DFT results

| crystal | case | functional | remark | net GPC (Mo, 100 °C) [atoms/nm²] | net GPC (Mo, 200 °C) [atoms/nm²] | net GPC (Mo, 400 °C) [atoms/nm²] |
|---|---|---|---|---|---|---|
| Mo((CH$_3$)$_3$CN)2Cl$_2$/purge/H$_2$/purge sequence for thermal ALD of Mo on Mo(110) | doses: 10 Pa for 2 s then 100 Pa for 10 s, with 5 s purges | a mean-field microkinetic model on optB88-vdW//rev-vdW-DF2 (worse than guessing on published processes) | this model missed its lab check; the model has no sink for the precursor's carbon, so any that stays limits growth; no growth of Mo, with solid C favoured; that may be false, as this functional puts deposition too far uphill | 0.00 | 0.00 | 0.031 |